Relaxed structures from a DFT study of the gas-phase oxidative addition RuH2(PF3)3 + CH3CH2I → RuH2(C2H5)I(PF3)3

They can include metastable forms and fragments. Learned potentials proposed many of the starting structures.

A free molecule (2 C, 9 F, 7 H, 1 I, 3 P and 1 Ru atoms, singlet), relaxed in ωB97X-D3(BJ):
23
pbc="F F F"
Ru -0.446 0.006 0.439
C 1.381 0.919 -0.401
H 1.149 1.432 -1.348
H 1.657 1.695 0.324
C 2.57 -0.012 -0.637
H 3.42 0.551 -1.062
H 2.344 -0.829 -1.342
H 2.91 -0.475 0.301
F -1.519 -2.883 1.263
P -1.105 -1.511 1.88
F -2.348 -1.273 2.773
F -0.132 -2.032 2.963
F -2.568 2.523 0.451
P -1.301 1.972 -0.247
F -0.427 3.248 -0.224
F -1.788 2.051 -1.727
F 0.216 -2.466 -1.509
P -0.572 -1.13 -1.404
F -1.964 -1.647 -1.873
F -0.111 -0.477 -2.738
H -2.061 -0.062 0.527
H 0.753 -0.984 0.866
I -0.057 1.383 2.725

The reactants' complex (2 C, 9 F, 7 H, 1 I, 3 P and 1 Ru atoms, singlet), relaxed in ωB97X-D3(BJ):
23
pbc="F F F"
Ru -0.894 -0.313 -0.321
F -4.068 0.251 0.192
P -2.821 0.702 -0.638
F -3.492 0.656 -2.051
F -2.964 2.25 -0.396
F -0.945 -2.534 1.998
P -1.165 -1.014 1.739
F -2.527 -0.874 2.494
F -0.235 -0.469 2.877
F -1.023 0.001 -3.617
P -0.2 -0.513 -2.39
F 1.183 0.116 -2.789
F 0.066 -1.955 -2.913
H -1.641 -1.68 -0.644
H 0.454 -1.235 -0.141
C 2.811 0.316 1.418
H 3.864 -0.007 1.37
H 2.177 -0.582 1.378
H 2.645 0.816 2.383
C 2.518 1.239 0.253
H 2.648 0.753 -0.722
H 3.112 2.161 0.278
I 0.497 1.916 0.242
